Computed values

Task: estimate the HSE06 + spin-orbit coupling result for electron transport in 6R-CaSi2.
Answer: thermoelectric power (TEP) at 300 K with doping of 1e+21 per cubic centimetre -7 μV K⁻¹

Task: estimate the r2SCAN + spin-orbit coupling result for electron transport in Sc4Te5S (C2/m) (remark: The undoped crystal's own electrons and holes change the coefficient by 10 μV/K or more up to 10²⁰ per cm³ at 300 K, up to 10²¹ at 600 K and up to 10²¹ at 900 K, and the second set's often at heavier doping and lower temperature too. Those values, of which some even have their sign reversed, hang on the overlap, and on giving electrons and holes the same relaxation time. r2SCAN can close a real gap).
Answer: thermoelectric power (TEP) at 300 K with doping of 1e+18 per cubic centimetre 12 μV K⁻¹, thermoelectric power (TEP) at 300 K with doping of 1e+19 per cubic centimetre 12 μV K⁻¹ and thermoelectric power (TEP) at 300 K with doping of 1e+20 per cubic centimetre 9 μV K⁻¹

Q: What does HSE06 + spin-orbit coupling give for holes in ZnTe (P6422)?
A: The thermoelectric power (TEP) at 300 K with doping of 1e+21 per cubic centimetre is 17 μV K⁻¹.

Q: What does HSE06 + spin-orbit coupling give for electron transport in MgZn4Se5 (P3m1)?
A: The thermoelectric power (TEP) at 300 K with doping of 1e+18 per cubic centimetre is -250 μV K⁻¹, the thermoelectric power (TEP) at 300 K with doping of 1e+19 per cubic centimetre is -89 μV K⁻¹ and the thermoelectric power (TEP) at 300 K with doping of 1e+20 per cubic centimetre is -25 μV K⁻¹.

Q: What does HSE06 + spin-orbit coupling give for p-type conduction in BaInGeF (P4/nmm)?
A: The thermoelectric power (TEP) at 300 K with doping of 1e+18 per cubic centimetre is -3 μV K⁻¹, the thermoelectric power (TEP) at 300 K with doping of 1e+19 per cubic centimetre is -2 μV K⁻¹ and the thermoelectric power (TEP) at 300 K with doping of 1e+20 per cubic centimetre is 2 μV K⁻¹.

Task: estimate the HSE06 + spin-orbit coupling result for p-type conduction in In2TeSe2 (C2/m).
Answer: thermoelectric power (TEP) at 300 K with doping of 1e+21 per cubic centimetre -4 μV K⁻¹

Task: estimate the r2SCAN + spin-orbit coupling result for p-type conduction in Li2AgSn2 (I41/amd) (remark: The undoped crystal's own electrons and holes change the coefficient by 10 μV/K or more up to 10²¹ per cm³ at 300 K, up to 10²¹ at 600 K and up to 10²¹ at 900 K, and the second set's often at heavier doping and lower temperature too. Those values hang on the overlap, and on giving electrons and holes the same relaxation time. r2SCAN can close a real gap).
Answer: thermoelectric power (TEP) at 300 K with doping of 1e+18 per cubic centimetre 6 μV K⁻¹ and thermoelectric power (TEP) at 300 K with doping of 1e+19 per cubic centimetre 6 μV K⁻¹

Q: What does HSE06 + spin-orbit coupling give for p-type conduction in CsH5P2O6 (C2/c) (remark: The holes are so heavy that they may hop rather than move in bands, which the calculation assumes)?
A: The thermoelectric power (TEP) at 300 K with doping of 1e+18 per cubic centimetre is 760 μV K⁻¹, the thermoelectric power (TEP) at 300 K with doping of 1e+19 per cubic centimetre is 562 μV K⁻¹, the thermoelectric power (TEP) at 300 K with doping of 1e+20 per cubic centimetre is 364 μV K⁻¹ and the thermoelectric power (TEP) at 300 K with doping of 1e+21 per cubic centimetre is 170 μV K⁻¹.

Task: estimate the HSE06 + spin-orbit coupling result for electron transport in Cu2HfTe3 (C2/m).
Answer: thermoelectric power (TEP) at 300 K with doping of 1e+21 per cubic centimetre -18 μV K⁻¹

Task: estimate the HSE06 + spin-orbit coupling result for electrons in ZnBeTe2 (I-42d).
Answer: thermoelectric power (TEP) at 300 K with doping of 1e+18 per cubic centimetre -450 μV K⁻¹, thermoelectric power (TEP) at 300 K with doping of 1e+19 per cubic centimetre -257 μV K⁻¹, thermoelectric power (TEP) at 300 K with doping of 1e+20 per cubic centimetre -108 μV K⁻¹ and thermoelectric power (TEP) at 300 K with doping of 1e+21 per cubic centimetre -52 μV K⁻¹

Q: What does HSE06 + spin-orbit coupling give for p-type conduction in Cs2PbCl6 (Fm-3m)?
A: The thermoelectric power (TEP) at 300 K with doping of 1e+18 per cubic centimetre is 759 μV K⁻¹, the thermoelectric power (TEP) at 300 K with doping of 1e+19 per cubic centimetre is 561 μV K⁻¹, the thermoelectric power (TEP) at 300 K with doping of 1e+20 per cubic centimetre is 365 μV K⁻¹ and the thermoelectric power (TEP) at 300 K with doping of 1e+21 per cubic centimetre is 183 μV K⁻¹.

Q: What does HSE06 + spin-orbit coupling give for p-type conduction in YAlTeO6 (P-31c)?
A: The thermoelectric power (TEP) at 300 K with doping of 1e+18 per cubic centimetre is 764 μV K⁻¹, the thermoelectric power (TEP) at 300 K with doping of 1e+19 per cubic centimetre is 566 μV K⁻¹, the thermoelectric power (TEP) at 300 K with doping of 1e+20 per cubic centimetre is 367 μV K⁻¹ and the thermoelectric power (TEP) at 300 K with doping of 1e+21 per cubic centimetre is 171 μV K⁻¹.